Computed values

r2SCAN molecular dynamics predicts that the recoil ejection of H3O from the surface of surface of amorphous HfO<sub>2</sub>, initially bare, with 10.0 HBr per nm² added (0 K, 1.19 nm² cell, one trajectory, 6.074 eV kick of H<sub>3</sub>O as one unit along the outward surface normal, not covalently bound, O 1.36 Å beneath the topmost atom) (remark: a learned potential made the glass) has a ΔPE at 49.96 fs of 2.11 eV, a ΔPE at 58.13 fs of 2.62 eV, a ΔPE at 67.2 fs of 3.09 eV and a ΔPE at 76.55 fs of 3.46 eV.